With HSE06 hybrid DFT, we obtain for B1 AlN a calculated largest gap near E$_{F}$ of 6.035 eV and a calculated HOMO-LUMO energy gap ΔE$_{HL}$ of 6.035 eV. Experimentally, AlN (adamantine, P63mc) has a band gap of 6.2 eV (300 K).
Calculations on a neutral phosphorus-on-arsenic antisite (PAs) in Ga$_{5}$PAs$_{2}$Sb$_{2}$ [I-4m2] (30 atoms/cell) with HSE06 hybrid DFT yield a calculated largest gap near E$_{F}$ of 0.837 eV and a calculated HOMO-LUMO energy gap ΔE$_{HL}$ of 0.837 eV.
With SOGGA, we obtain for a neutral hydrogen interstitial (H$_{i}$) in TiSc$_{2}$SrO$_{6}$ [Pmn2$_{1}$] (40 atoms/cell) a calculated largest gap near E$_{F}$ of 2.909 eV and a calculated HOMO-LUMO energy gap ΔE$_{HL}$ of 0.203 eV.
Calculations on a neutral Si vacancy (site 2 of 2) in MgBeSi2As4 [I-4] (64-atom cell) with HSE06 hybrid DFT yield a calculated largest gap near E$_{F}$ of 0.839 eV, a net spin magnetic moment per cell of 2 μB and a largest local spin magnetic moment μ$_{spin}$ of 0.199 μB.
Calculations on a neutral oxygen interstitial (O$_{i}$) in CdTlAsBr$_{6}$ [P312] (27 atoms/cell) with r2SCAN meta-GGA yield a calculated largest gap near E$_{F}$ of 1.721 eV and a calculated HOMO-LUMO energy gap ΔE$_{HL}$ of 1.721 eV.
With HSE06 hybrid DFT, we obtain for substitutional selenium on the silicon site (SeSi) in beta-Mg$_{2}$SiO$_{4}$ (1-in-4 replacement) a calculated largest gap near E$_{F}$ of 5.258 eV and a calculated HOMO-LUMO energy gap ΔE$_{HL}$ of 5.258 eV. As measured, undoped Mg2SiO4 (forsterite, Pnma) has a band gap of 8.4 eV (single crystal).
With HSE06 hybrid DFT, we obtain for AuCuCs$_{2}$Br$_{6}$ [I4/mmm] a calculated largest gap near E$_{F}$ of 2.108 eV and a calculated HOMO-LUMO energy gap ΔE$_{HL}$ of 1.531 eV.
With r²SCAN+SOC, we obtain for substitutional arsenic on the sulfur site (AsS) in YbCsS$_{2}$ [R-3m] (1-in-14 replacement) (remark: 4f levels left out; 4f moments left out) a calculated largest gap near E$_{F}$ of 1.169 eV and a calculated HOMO-LUMO energy gap ΔE$_{HL}$ of 0.288 eV.
Calculations on a neutral O vacancy (site 5 of 8) in SrTi2O5 [C2] (48-atom cell) with B3LYP yield a calculated largest gap near E$_{F}$ of 2.223 eV, a calculated HOMO-LUMO energy gap ΔE$_{HL}$ of 1.743 eV, a net spin magnetic moment per cell of 2 μB and a largest local spin magnetic moment μ$_{spin}$ of 0.741 μB.
Calculations on a neutral gallium-on-aluminum antisite (GaAl) in chalcopyrite AlGaAs$_{2}$ (40 atoms/cell) with r²SCAN0 yield a calculated largest gap near E$_{F}$ of 2.889 eV and a calculated HOMO-LUMO energy gap ΔE$_{HL}$ of 2.889 eV.
With HSE06 hybrid DFT, we obtain for a neutral oxygen vacancy (VO) (site 5 of 6) in Al$_{4}$GeSiO$_{10}$ [Amm2] (48 atoms/cell) a calculated largest gap near E$_{F}$ of 5.317 eV and a calculated HOMO-LUMO energy gap ΔE$_{HL}$ of 5.317 eV.
Calculations on As substituting for Se (site 2 of 2) in Ca2MgSe3 [Immm] (1 in 15) with r2SCAN meta-GGA yield a calculated largest gap near E$_{F}$ of 1.840 eV and a calculated HOMO-LUMO energy gap ΔE$_{HL}$ of 0.285 eV.
With r²SCAN+D4, we obtain for substitutional gallium on the cadmium site (GaCd) (site 4 of 4) in ZnCd$_{4}$S$_{5}$ [Cm] (1-in-12 replacement) a calculated largest gap near E$_{F}$ of 1.454 eV and a calculated HOMO-LUMO energy gap ΔE$_{HL}$ of 0.000 eV.
With SCAN0, we obtain for Sn substituting for Bi in Cs2Sr2AsBi [P4mm] (1 in 4) (remark: doubtful) a calculated largest gap near E$_{F}$ of 1.473 eV and a calculated HOMO-LUMO energy gap ΔE$_{HL}$ of 1.473 eV.
Calculations on AlGa$_{3}$In$_{4}$P$_{8}$ [Pm] with r2SCAN meta-GGA yield a calculated largest gap near E$_{F}$ of 1.379 eV and a calculated HOMO-LUMO energy gap ΔE$_{HL}$ of 1.379 eV.
With HSE06 hybrid DFT, we obtain for a neutral sodium-on-gold antisite (NaAu) in TiAu$_{3}$NaTe$_{4}$ [P-43m] (36 atoms/cell) a calculated largest gap near E$_{F}$ of 1.606 eV and a calculated HOMO-LUMO energy gap ΔE$_{HL}$ of 1.606 eV.
With DFT-LDA, we obtain for K4Cu2SbBi [Amm2] a calculated largest gap near E$_{F}$ of 0.740 eV and a calculated HOMO-LUMO energy gap ΔE$_{HL}$ of 0.740 eV.
Calculations on substitutional carbon on the nitrogen site (CN) in CdThNAs [R-3m] (1-in-8 replacement) with r2SCAN meta-GGA yield a calculated largest gap near E$_{F}$ of 0.831 eV and a calculated HOMO-LUMO energy gap ΔE$_{HL}$ of 0.000 eV.
Calculations on substitutional iron on the tungsten site (FeW) in orthorhombic WO$_{3}$ [Pbcn] (1-in-8 replacement) with r²SCAN+rVV10 yield a calculated largest gap near E$_{F}$ of 0.914 eV and a calculated HOMO-LUMO energy gap ΔE$_{HL}$ of 0.914 eV. In experiments on undoped WO3 (P21/c), the band gap is 2.62 eV.
Calculations on a neutral sulfur-on-copper antisite (SCu) in Cu$_{2}$SrGeS$_{4}$ [P3$_{2}$21] (24 atoms/cell) with r2SCAN meta-GGA yield a calculated largest gap near E$_{F}$ of 1.570 eV and a calculated HOMO-LUMO energy gap ΔE$_{HL}$ of 0.000 eV. When undoped Cu2SrGeS4 (trigonal) is measured, the band gap is 2.8 eV.
Calculations on substitutional phosphorus on the nitrogen site (PN) (5-fold site) in Mg$_{2}$Ca$_{7}$N$_{6}$ [C2/m] (1-in-12 replacement) with HSE06 hybrid DFT yield a calculated largest gap near E$_{F}$ of 2.152 eV and a calculated HOMO-LUMO energy gap ΔE$_{HL}$ of 2.152 eV.
Calculations on Pt substituting for Si in Bi2Si3O9 [P63/m] (1 in 6) with HSE06 hybrid DFT yield a calculated largest gap near E$_{F}$ of 1.745 eV and a calculated HOMO-LUMO energy gap ΔE$_{HL}$ of 1.745 eV.
With HSE06 hybrid DFT, we obtain for Mg$_{8}$O$_{2}$AsS$_{5}$ [Cc] (mid pair) a calculated largest gap near E$_{F}$ of 1.445 eV, a calculated HOMO-LUMO energy gap ΔE$_{HL}$ of 1.445 eV, a net spin magnetic moment per cell of 2 μB, a largest local spin magnetic moment μ$_{spin}$ of 0.477 μB and a pairwise interaction energy ΔE$_{int}$ (positive = repulsive) of -0.117 eV.
Calculations on a neutral tellurium vacancy (VTe) (next to 3 Cd and 3 Pb) in CdPb$_{2}$Te$_{3}$ [P-3m1] (24 atoms/cell) with r²SCAN+rVV10 yield a calculated largest gap near E$_{F}$ of 0.503 eV and a calculated HOMO-LUMO energy gap ΔE$_{HL}$ of 0.070 eV.